* In substituted at the Hf position in non-crystalline Hf₄₁Si₁₁N₄₈, avg. over sites: DFT-r2SCAN (remark: a learned potential made the glass) QB(In) 1.09 e, volume assigned to indium by Bader partitioning of the charge density 16.2 Å^3, magnetic moment of the indium atom, m(In) 0 μ_B, nearest-neighbor distance of In 2.20 angstrom
* gaseous SiCpMe3, name: (cyclopentadienyl)trimethylsilane: binary-encounter-Bethe (BEB) theory on G0W0 levels//ωB97X-D3(BJ) (remark: this method missed its lab check) peak total electron-impact ionisation cross-section 25.7 Å²
* association of the [Zn(H₂O)₆]²⁺ and C₆H₆NO₆³⁻ ions in water to form [Zn(C₆H₆NO₆)(H₂O)₂]⁻ with loss of 4 H₂O, ligand, in any protonation state: nitrilotriacetate: r2SCAN-D4/SMD//B3LYP-D4 with 12 explicit outer waters (remark: the same calculation in ωB97M-V/SMD missed its lab check; the method's mean absolute error on like measurements is 2.9 log units) log stability constant (log₁₀ K) at 25 °C 17.4
* amorphous 1:2:1 indium-gallium-zinc oxide, Ga atom (bonded to 4 O; 2.00 Å from the defect) at an O vacancy (charge +2; the missing O was bonded to 1 In and 2 Ga; nearest metals Ga at 2.0 Å, In at 2.4 Å, Ga at 3.0 Å, Ga at 3.1 Å and Ga at 3.2 Å): DFT-r2SCAN (remark: not checked against measurements; a learned potential made the glass; without the cell's charged background, about 0.2 eV higher per unit of positive charge; with the core hole its sign may differ) initial-state Ga 1s core-level binding energy shift relative to the Ga average in the defect-free film -0.01 eV, Ga 1s binding energy shift in the initial-state approximation, relative to the same atom without the defect 0.03 eV
* ordered Hf₀.₅Zr₀.₅O₂ (Pc, #7), Y_Zr–Al_Hf pair, polar orthorhombic phase, alternating Hf/Zr (001) layers, charge state -2: DFT-r2SCAN (remark: such values missed their lab check, which had only other elements) Zr 3d XPS binding energy shift from the pristine host (initial-state approximation, one atom 3.5 Å away from the defect center) -0.56 eV, Zr 3d XPS binding energy shift from the pristine host (initial-state approximation, one atom 4.6 Å away from the defect center) -0.30 eV
* transition state in the aqueous oxidation of the Si-Si bond of SiH2(SiH3)-SiH3 (a cluster model of silicon) by H2O2 with H3O⁺, 3 further explicit waters, etchant at 1 mol/L, its parts already together, one-step oxidation; at this point: 2 Si-O bonds form, Si-Si breaks, O-O breaks and 2 H transfers: B3LYP-D4/C-PCM magnitude of the imaginary vibrational frequency 451 1/cm
* gas-phase pre-insertion complex of MoCl₅ and SiHCl leading to Mo(SiHCl₂)Cl₄, total electron spin 1/2: ωB97X-D3(BJ) molar entropy at 298 K and 1 bar referenced to the isolated reactants -171.6 J/(mol K), length of the additional Mo-H bond between the two reactants 1.77 angstrom, Mayer bond order of the additional Mo–H bond between the two reactants 0.57, q_Hirshfeld (first reactant fragment) -0.01 e, sum of atomic spin populations over the first reactant 1.04
* magnesium aluminum oxide spinel (Fd-3m, #227), Hf_Mg center: DD-RSH-CAM q_min (lowest stable charge state) -2 e
* a shorted capacitor of wurtzite Al0.67Sc0.33N (0001) between Pt(111) electrodes, 8 cation planes thick, ordered alloy with zigzag chains of the rarer cation, fcc Pt strained to fit the film, single domain, with 1/3 F added for each outermost cation at its top interface, polarized away from the top interface, planes counted from the interface that the polarization points away from: r2SCAN+rVV10 (remark: not checked against measurements; an interface reacted) layer-resolved out-of-plane cation–anion polar shift (cation layer 7) 0.51 angstrom, layer-resolved out-of-plane cation–anion polar shift (cation layer 8) 0.56 angstrom
* surface-fluorinated rutile-type SnO₂(110) with an areal F density of 9.3 nm⁻², reaction Sn* + 4 F* + 3 HNMe2(g) → Sn vacancy + SnF(NMe2)3(g) + 3 HF(g) at a top Sn atom (originally bonded to 5 O and 1 F), periodic surface cell, 1.29 nm² in area: ωB97M-V//r2SCAN+rVV10 (remark: r2SCAN+rVV10 missed its lab check on which materials etch; sensitive to the slab's thickness) overall ΔE per removed atom 7.37 eV
* copper (Fm-3m, #225), platinum impurity atom on the (100) facet, unreconstructed vicinal (9 -1 1) surface, steps along [011], terrace width 11.4 Å, one Pt per 7.6 Å of step length, Pt adatom at a terrace site: DFT-PBEsol z − z(unrelaxed terrace) 1.60 angstrom, shortest platinum-copper distance 2.44 angstrom
* gas-phase dissociative electron attachment e⁻ + PdCpH → PdH + Cp⁻: CCSD(T)//ωB97X-D3(BJ) (remark: not checked against measurements) thermochemical onset at 0 K 0.42 eV
* monoclinic hafnium dioxide, Re_Hf center, charge +2, spin 1/2, about C1 symmetry, nucleus: O with 1 Re at 2.00 Å and 3 Hf at 2.20 to 2.33 Å, 2.0 Å from the atom with the most spin: PBEsol on HSE06 geometries isotropic hyperfine interaction with the oxygen-17 nucleus -0.32 MHz, anisotropic part b of the ¹⁷O hyperfine interaction (A∥ = a_iso + 2b) -5.27 MHz, ¹⁷O CQ -3.86 MHz, integrated spin magnetization in the atom's Voronoi volume 0.033 electrons
* hafnium metal (P6₃/mmc, #194), one carbon atom captured by a single vacancy, C neighboring 6 Hf, incl. vacancy formation, μ_C from CH₄ with H₂ as product: r2SCAN+rVV10 on rescaled r2SCAN geometries (remark: not checked against measurements; a site further from the vacancy may bind it more) solution energy without ZPE correction 1.80 eV, solution energy including r2SCAN zero-point energy 1.24 eV
* the reaction Co(Me-amd)2* → Co(Me-amd)* + Me-amd* on Si-terminated CoSi2(111) precovered with 16.1 Si per nm², 1.49 nm² cell, Me-amd: N,N'-dimethylacetamidinate: rev-vdW-DF2 (remark: this method missed its lab check on clean surfaces' barriers; the saddle has no imaginary mode on a rigid slab) energy barrier for the surface reaction from the adsorbed initial state 0.76 eV, apparent activation energy relative to the gas-phase reactant -3.15 eV
* amorphous 1:3:6 indium-gallium-zinc oxide, Ga atom (neighbours O at 1.80, 1.83 and 1.84 Å; H at 1.74 Å; nearest metal Zn at 2.93 Å; 1.74 Å from the defect) at an O vacancy holding one H (charge 0; as H on metal; the missing O was bonded to 2 Ga and 2 Zn; nearest metals Zn at 2.0 Å, Zn at 2.1 Å, Ga at 2.1 Å, Ga at 2.3 Å and Zn at 3.1 Å): DFT-r2SCAN (remark: a learned potential made the glass; this form is never the stable one in HSE06) local s spin magnetization inside the PAW sphere 0.003 electrons, p-electron spin moment of the atom within its PAW sphere 0.008 electrons, d component of the site-projected spin magnetisation (PAW sphere) 0.003 electrons
* clean (10-10)-oriented GaN surface, surface Ga atom (bonded to 3 N, and to C of the adsorbate; 0.1 Å above the adsorbate-free surface's top heavy atom) beside intact adsorbed AlMe3, areal coverage of 1.01 per square nanometer: r2SCAN ΔSCF on r2SCAN+rVV10 geometries (remark: its lab check passed, but had no case like this; partly dissociated, with a bond stretched by over 18%; at best metastable, as a reacted form is lower) EB(Ga 2p3/2) − EB(substrate Ga 2p3/2) -0.23 eV, Ga 2p3/2 XPS shift due to initial-state effects, measured from the substrate's own peak -0.34 eV, final-state (screening) contribution to the Ga 2p3/2 binding energy shift from the substrate line 0.11 eV
* one boron atom introduced into the amorphous WSi₂ structure, in one cell, at the highest saddle of the easiest endless path, with nearby atoms Si 1.96, Si 2.03, W 2.16, W 2.28, W 2.50 Å away: DFT-r2SCAN (remark: a learned potential made the glass) imaginary frequency of B with host atoms frozen, lowest of three modes 177 1/cm, ν2 of B (fixed host, ν1 ≤ ν2 ≤ ν3) 548 1/cm, ν_max of the three B modes (host fixed) 755 1/cm
* amorphous ternary oxide containing indium and gallium in a mole ratio of 1 to 5, Ga atom (bonded to 5 O; to 4 O without the defect; 3.55 Å from the defect) at an O vacancy holding two H (charge 0; as two H on metals; the missing O was bonded to 1 In and 2 Ga; nearest metals Ga at 2.0 Å, In at 2.0 Å, Ga at 2.4 Å, Ga at 3.0 Å and Ga at 3.2 Å): HSE06 on r2SCAN geometries (remark: such values missed their lab check; a learned potential made the glass) gallium-71 quadrupolar coupling C_Q 11.5 MHz
* bare hexagonal La2O3(0001), ordered monolayer of the alcohol C10H5F17O (R-OH → RO* + H*, R = 1H,1H,2H,2H-perfluorodecyl, H* on a surface anion), 3.74 molecules per nm², 2 per cell: rev-vdW-DF2 (remark: this kind of calculation missed its lab check; such changes were mostly too negative; includes a rearrangement of the surface) coating-induced vacuum level shift without band bending 0.58 eV
* OH-terminated α-cristobalite SiO₂(101), 4.9 single SiOH/nm², reaction O-Mg(EtCp)* + O3 → O-Mg(EtCpO3)* (oxidant's insertion; following O-H* + Mg(EtCp)2 → O-Mg(EtCp)* + EtCpH; the grafted Mg is bonded to one O and one OH of the surface), slab model with a 1.63 nm² lateral cell: HSE06-D3(BJ)//r2SCAN+rVV10 (remark: not checked against measurements; one determinant describes ozone poorly) activation energy from the adsorbed state 0.42 eV, energy of the transition state above the separated reactants 0.17 eV, reverse reaction barrier 1.45 eV
* water-solvated [Y(C₄H₃O₆)(H₂O)₆] complex, capped square antiprismatic, singlet, ligand bound by 1 alcohol O and 2 carboxyl O, protonated at alcohol O; ligand, in any protonation state: L-tartrate: ωB97M-V/SMD//B3LYP-D4 with no outer waters IAO net charge q(Y) 1.34 e, ligand IAO charge, L-tartrate -2.14 e, mean IAO fragment charge per aquo ligand 0.13 e, most positive IAO partial charge among the hydrogen atoms 0.429 e
* β-Si₃N₄(0001) with respective NH₂ and NH surface densities of 6.0 and 6.0 nm⁻², reaction N-SiHCl2* + H → N-SiCl2* + H2 (hydrogen abstraction by a radical; following N-H* + SiHCl3 → N-SiHCl2* + HCl; the grafted Si is bonded to one NH of the surface), simulation box cross-sectional area: 1.50 nm2: RPBE//r2SCAN+rVV10 (remark: not checked against measurements; no saddle was found) overall barrier height including desorption, max(Ej − Ei) over all states i and later states j 0.11 eV
* second intermediate in the aqueous cleavage of the Si-N bond of Si(NH2)F2-N(SiH3)2 (a cluster model of silicon nitride) by two HF, 3 further explicit waters, etchant at 1 mol/L, its parts already together, associative path; at this point: adduct: B3LYP-D4/C-PCM Si–N distance to the leaving group 1.813 angstrom